First-principles data

compound; symmetry; case; functional; remark; result
IrRhAl4; C2/m, monoclinic; -; optB88-vdW; -; formation energy -0.74 eV/atom
Ba3Lu2O7; I4/mmm, tetragonal; at 3 GPa; SG4; -; cell volume per atom 16.0 Å3/atom
CaRhCoP2; I-4m2, tetragonal; -; r²SCAN; -; "unit-cell parameter a 3.963 Å; length of lattice vector c 9.544 Å; volumetric mass density 5.845 g/cm3; average nearest-neighbor distance ⟨d_NN⟩ 2.462 Å"
CaAuAs; P-6m2, hexagonal; +3% uniaxial strain along [1-100]; optPBE-vdW; -; cell volume per atom 23.7 Å3/atom
Ga4AlAs3Sb2; R3m, rhombohedral; -1.2% biaxial strain in the (10-10) plane; r²SCAN; -; "length of lattice vector c 50.09 Å; volumetric mass density 5.196 g/cm3; average nearest-neighbor distance ⟨d_NN⟩ 2.485 Å; minimum first-shell distance around Sb 2.569 Å; maximum first-shell Sb–neighbour separation r_max 2.627 Å; lattice strain Δd/d_0 of the (10-10) planes 0.711 %"
YTlSe3; R3m; -; rev-vdW-DF2; without LO-TO splitting; highest Γ-point phonon frequency 203 cm-1
NiCu4; I4/m, tetragonal; -; r²SCAN; without LO-TO splitting; highest Γ-point phonon frequency 246 cm-1
In3Al2AsSb4; R3m, rhombohedral; at 2 GPa; LDA; -; lowest zone-center optical phonon frequency (negative if imaginary) 26.39 cm-1
GaAl5N5Sb; P3m1; -; SCAN; -; DOS near E_F (about ±0.4 eV) 0.089 states/eV per atom
Ti2In2N; R-3m; -; r²SCAN; without LO-TO splitting; highest Γ-point phonon frequency 560 cm-1
InTaF6; R-3m; -; GGA-PBEsol; doubtful: two programs disagree under PBEsol; "transverse wave speed c_T in a polycrystalline solid 0.995 km/s; Debye characteristic temperature from elastic data 129.7 K"
Ti2CSi MAX phase; -; +0.5% biaxial strain in the (0001) plane; mBEEF; doubtful; DOS near E_F (about ±0.2 eV) 0.374 states/eV per atom